crystal  theory  remark  phonon-limited resistivity at 295 K (along a) [μΩ cm]  phonon-limited resistivity at 295 K (along c) [μΩ cm]  phonon-limited resistivity at 295 K (averaged over directions) [μΩ cm]
gamma-AlTi  PBEsol + Boltzmann transport  the same calculation in r2SCAN missed its lab check  16.0  29.0  18.8